Calculated properties

At the DFT (LDA) level, Mg3ZnO4 (C2/m, #12) (biaxially strained by +1.6% in the (010) plane, cell otherwise fixed) shows a calculated E_gap of 3.14 eV.
According to HISS, B4N2PAs (P3m1, #156) (under 6 GPa pressure) (remark: doubtful) has a calculated E_gap of 0.47 eV.
According to vdW-DF2, VTiCN (R3m, #160) (under 7.5 GPa pressure) has a lowest optical phonon frequency at Γ (imaginary shown as negative) of 172.3 cm^-1.
According to DFT-PBEsol, Rb4BeAs2 (R-3m) (remark: doubtful) has a static εr of 8.6.
According to DFT-HSE06, CoAu2CuSn2 (Immm, #71) (remark: not the ground state) has a DOS within ~0.2 eV of EF of 0.309 states/eV per atom, a spin polarization near the Fermi level of -15.52 % and a maximum site-projected spin moment of 2.046 μB.
According to SevenNet-0 (machine-learned potential), Zn2SeTe (R3m, #160) (biaxially strained by +3% in the (0001) plane, cell otherwise fixed) has an energy difference ΔE with respect to the unstrained lattice of 15.26 meV atom⁻¹ and an average in-plane normal stress (+ tensile, − compressive) of 2.880 GPa.
At the DFT-HSE06 level, HfFe4Pd (F-43m) (+4.5% shear strain between [110] and [001]) shows a magnetic moment per atom of 1.74 μB per atom.
At the DFT (LDA) level, MgHf4InN2 (P-6m2) shows a DOS within ~0.2 eV of EF of 0.415 states/eV per atom.
At the DD-RSH-CAM level, AlB5N6 (P3m1, #156) (biaxially strained by +2.25% in the (0001) plane, cell otherwise fixed) shows a calculated lowest direct bandgap of 7.565 eV.
At the DFT-r2SCAN level, Rb2AsOF5 (I4mm, #107) (under biaxial strain of +1% in the (110) plane) shows a length of lattice vector a of 5.905 Å, a length of lattice vector c of 9.082 Å, a mass per unit volume of 3.744 g/cm^3, a nearest-neighbor distance averaged over all atoms of 2.038 Å, a d_min(Rb–first shell) of 2.995 Å and a longest Rb bond length in the first coordination shell of 3.188 Å.
According to DFT-r2SCAN, dolomite CaMgC2O6 (R-3) has a calculated lowest direct bandgap of 6.247 eV.
According to SCAN, NaMgAuF6 (P312, #149) has an enthalpy of formation of -2.34 eV/atom.
At the DFT-PBEsol level, In2PdNi (P4/mmm, #123) shows a volume of 16.1 A^3/atom.
At the DFT-PBEsol level, Ag3LiS2 (R-3m, #166) shows a lowest optical phonon frequency at Γ (imaginary shown as negative) of -89.57 cm^-1, a mean clamped-ion dielectric constant of 5.766, an isotropically averaged refractive index n(λ → ∞) of 2.401 and a refractive index difference ne − no of -0.291.
According to PET-OMat-S (machine-learned potential), AgMnInTe3 (P1) (-3% biaxial strain in the (100) plane) has a maximum zone-centre vibrational frequency of the computational cell of 196.0 cm^-1, an energy difference ΔE with respect to the unstrained lattice of 8.081 meV atom⁻¹ and an average in-plane normal stress (+ tensile, − compressive) of -1.265 GPa.
At the PET-MAD-S 1.6 (machine-learned potential) level, Na4ZnAs2 (R-3m, #166) (remark: without LO-TO splitting) shows a highest-frequency Γ mode without LO–TO splitting of 339 cm^-1.